First-principles data

We ran BLYP on tetragonal Ca2ZrTiO6 (space group No. 87) and found that its formation energy from the elements is -3.32 eV/atom.